Computed values

Q: What does r2SCAN give for WVZr<sub>4</sub>N<sub>6</sub> (space group C2/m, monoclinic) (remark: not the ground state)?
A: The formation energy is -1.50 eV per atom.

Q: What does r2SCAN give for YPd2In (space group P63/mmc) (at 9 GPa)?
A: The density of states within about 0.2 eV of the Fermi level is 0.540 states/eV per atom.

Task: estimate the r2SCAN result for ordered In<sub>0.5</sub>Ga<sub>0.5</sub>As<sub>0.75</sub>Sb<sub>0.25</sub> (space group P3m1, trigonal) (+0.8% uniaxial strain along [1-100]).
Answer: volume 27.3 Å³ per atom

Task: estimate the PBEsol result for AlIn3 (space group P63/mmc).
Answer: density 6.539 g/cm³, mean distance to the nearest neighbour 3.171 Å, lattice constant a 6.431 Å, lattice constant c 5.267 Å, mean distance from Al to its 12 nearest neighbours 3.210 Å and mean distance from In to its 12 nearest neighbours 3.222 Å

Task: estimate the SevenNet-0 (machine-learned potential) result for ordered AgGa<sub>0.5</sub>Al<sub>0.5</sub>O<sub>2</sub> (space group I-4, tetragonal) (remark: doubtful: the cell is unstable against strain in DFT).
Answer: shear modulus (Hill average) 19.47 GPa, Young's modulus (Hill average) 55.02 GPa, elastic constant C11 140.9 GPa, elastic constant C12 106.3 GPa, elastic constant C13 92.34 GPa and elastic constant C33 108.8 GPa

Q: What does PET-OMat-S (machine-learned potential) give for ordered Ga<sub>0.75</sub>Al<sub>0.25</sub>P<sub>0.5</sub>Sb<sub>0.5</sub> (space group P3m1, trigonal) (+2% uniaxial strain along [11-20])?
A: The volume is 25.7 Å³ per atom.

Task: estimate the r2SCAN result for B<sub>2</sub>NP (space group Pmc2<sub>1</sub>, orthorhombic) (-1.2% biaxial strain in the (100) plane).
Answer: lattice constant a 2.894 Å, lattice constant b 4.970 Å, lattice constant c 4.726 Å, density 3.254 g/cm³, mean distance to the nearest neighbour 1.688 Å and shortest distance from B to its first shell of neighbours 1.590 Å

Q: What does HSE06 give for InAgSr (space group Imm2, orthorhombic)?
A: The volume is 28.1 Å³ per atom.